{"formula": "tetragonal LiAg2AsO4", "sg": "I-42m", "xc": "SevenNet-l3i5 (machine-learned potential)", "min. optical phonon freq. at Γ (imag. as negative) [cm-1]": 56.48}
{"formula": "Te-I", "case": "+2.4% biaxial strain in the (0001) plane", "xc": "PBE+D3", "min. optical phonon freq. at Γ (imag. as negative) [cm-1]": 81.08}
{"formula": "monoclinic SnGeSiO6", "sg": "P2", "xc": "rigid-ion Morse (force field)", "min. optical phonon freq. at Γ (imag. as negative) [cm-1]": -38.77}
{"formula": "orthorhombic InGaAlP3", "sg": "Imm2", "xc": "PBE", "min. optical phonon freq. at Γ (imag. as negative) [cm-1]": 75.09, "⟨ε∞⟩": 10.00, "n∞ (orientational average)": 3.162}
{"formula": "ZrTiCN", "sg": "P4/mmm", "xc": "MACE-MPA-0 (machine-learned potential)", "min. optical phonon freq. at Γ (imag. as negative) [cm-1]": 185.3}
{"formula": "SiGe", "sg": "Pmma", "case": "+1.2% biaxial strain in the (100) plane", "xc": "PBEsol", "min. optical phonon freq. at Γ (imag. as negative) [cm-1]": 96.57}
{"formula": "2H-Si", "case": "+1.5% biaxial strain in the (0001) plane", "xc": "MACE-MPA-0 (machine-learned potential)", "min. optical phonon freq. at Γ (imag. as negative) [cm-1]": 143.0}
{"formula": "hexagonal Pd2In", "sg": "P6_3/mmc", "xc": "PET-MAD-S 1.6 (machine-learned potential)", "min. optical phonon freq. at Γ (imag. as negative) [cm-1]": -33.20}
{"formula": "rhombohedral BaMgSe2", "sg": "R-3m", "xc": "PBE+D4", "remark": "doubtful", "min. optical phonon freq. at Γ (imag. as negative) [cm-1]": 96.79}
{"formula": "TiMoC2", "sg": "P4/mmm", "xc": "MACE-MPA-0 (machine-learned potential)", "min. optical phonon freq. at Γ (imag. as negative) [cm-1]": 178.8}
{"formula": "Ge5C3", "sg": "P-43m", "case": "+2% uniaxial strain along [001], other dimensions held", "xc": "PET-OMat-S (machine-learned potential)", "min. optical phonon freq. at Γ (imag. as negative) [cm-1]": 137.7}
{"formula": "hcp Ni", "sg": "P63/mmc", "xc": "PBE", "min. optical phonon freq. at Γ (imag. as negative) [cm-1]": 131.1}
{"formula": "orthorhombic Ge", "sg": "Cmcm", "xc": "PET-OMAD-S (machine-learned potential)", "min. optical phonon freq. at Γ (imag. as negative) [cm-1]": 29.34}
{"formula": "Zr3TiO6S2", "sg": "Pm", "xc": "SevenNet-l3i5 (machine-learned potential)", "min. optical phonon freq. at Γ (imag. as negative) [cm-1]": -99.70}
{"formula": "trigonal TaCoTi", "sg": "P3m1", "xc": "EAM (force field)", "min. optical phonon freq. at Γ (imag. as negative) [cm-1]": 70.52}
{"formula": "trigonal YSc2N3", "sg": "P-3m1", "xc": "revPBE", "min. optical phonon freq. at Γ (imag. as negative) [cm-1]": 140.5}